Task: estimate the PBEsol result for tetragonal RhCuIn₂ (space group P4/mmm, tetragonal).
Answer: formation energy -0.16 eV per atom

Q: What does r2SCAN+SOC give for hexagonal LaPd₂ (space group P6/mmm, hexagonal) (same cell size and shape as LaCu₂)?
A: The density of states within about 0.2 eV of the Fermi level is 0.637 states/eV per atom and the mean Fermi velocity is 4.053 10⁵ m/s.

In the lab, unstrained SiC (zincblende, F-43m) shows an electron mass of 0.31 m_e.
Q: What does GLLB-SC give for 3C-SiC (space group F-43m) (+4.5% biaxial strain in the (110) plane, other dimensions held)?
A: The electron effective mass is 0.31 electron masses.

Q: What does r2SCAN give for TaW2Nb (space group F-43m) (on the lattice of TaW2Mo)?
A: The theoretical band gap is 0.00 eV.